First-principles data

| crystal | symmetry | functional | computed minimum vertical band gap [eV] |
|---|---|---|---|
| Al$_{4}$CN$_{2}$O | No. 121 | HSE | 3.592 |